According to r²SCAN, a MgAu2Ga(0001) slab (P63/mmc) (Au-terminated, with Ga beneath) has a vacuum work function of 4.24 eV. At the r²SCAN level, a Mg2Ni3P(01-12) slab (R-3m) (terminated by half a layer of NiP, with Mg beneath) shows a vacuum work function of 3.92 eV. According to r²SCAN+rVV10, the (111) surface of rock-salt LaTe (Fm-3m) (ending in half a plane of La over Te) has a vacuum work function of 2.49 eV. According to r²SCAN, a C15 Laves phase BaRh2(111) slab (terminated by half a layer of Rh, with Ba beneath) has a vacuum work function of 2.00 eV. According to r²SCAN, a Ti6Si2B(10-10) slab (P-62m) (Ti-terminated, with Si beneath) has a vacuum work function of 4.04 eV. According to r²SCAN, a Ba5Mg2(110) slab (Ibam) (Ba-terminated, with Mg beneath) has a vacuum work function of 2.34 eV. According to r²SCAN+rVV10, a La8SnBi5(101) slab (I-4) (Bi-terminated, with LaBi beneath) has a vacuum work function of 3.61 eV. At the r²SCAN level, a Cu2GaF6(100) slab (Pnnm) (terminated by 2 F, with F beneath) shows a vacuum work function of 5.91 eV. At the r²SCAN level, the (013) surface of Ta3Mo5 (Immm) (ending in half a plane of Ta over Ta and Mo) shows a vacuum work function of 3.83 eV. At the r²SCAN level, a LaNi2Sn2(001) slab (I4/mmm) (Sn-terminated, with 2 Ni beneath) shows a vacuum work function of 4.42 eV. According to r²SCAN+rVV10, a HfTeSe(100) slab (C2/m) (Te-terminated, with Se beneath) has a vacuum work function of 4.97 eV. At the r²SCAN level, a L12 MnZn3(110) slab (terminated by half a layer of Zn, with MnZn beneath) shows a vacuum work function of 4.35 eV. According to r²SCAN, an Y3NiPt2Zn3(11-21) slab (P-62m) (Zn-terminated, with Ni beneath) has a vacuum work function of 3.75 eV. According to r²SCAN, a skutterudite LaRu4As12(211) slab (As-terminated, with LaRu (out of LaRu2) and As beneath) has a vacuum work function of 4.29 eV. At the r²SCAN level, a CaC2O4(301) slab (Pmna) (CaCO2-terminated, with CO2 beneath) shows a vacuum work function of 4.18 eV. At the r²SCAN+rVV10 level, a RbYbS2(10-11) slab (R-3m) (terminated by half a layer of Rb, with S beneath) shows a vacuum work function of 4.09 eV. According to r²SCAN, a Zr8Co2IrCu(010) slab (C222) (terminated by 2 Zr, with Co2IrCu beneath) has a vacuum work function of 3.37 eV. According to r²SCAN, the (101) surface of Ti2VPd (P4/mmm) (ending in V over Ti) has a vacuum work function of 3.55 eV. At the r²SCAN level, the (100) surface of La3Co2Ga3 (C2/m) (ending in LaGa over Ga) shows a vacuum work function of 2.95 eV. At the r²SCAN level, the (011) surface of CrWN2 (Amm2) (ending in Cr over W) shows a vacuum work function of 4.96 eV. At the r²SCAN level, the (112) surface of alpha-ThSi2-type LaSi2 (I41/amd) (ending in Si over La) shows a vacuum work function of 3.69 eV. At the r²SCAN level, the (110) surface of Ru2MnAl (Fm-3m) (ending in Ru2MnAl over Ru2MnAl) shows a vacuum work function of 4.60 eV. At the r²SCAN level, a BiMnO3(001) slab (C2/c) (BiO-terminated, with O beneath) shows a vacuum work function of 3.17 eV. According to r²SCAN, the (100) surface of Hf2GaSb3 (P-4m2) (ending in HfSb2 over HfGaSb) has a vacuum work function of 4.35 eV.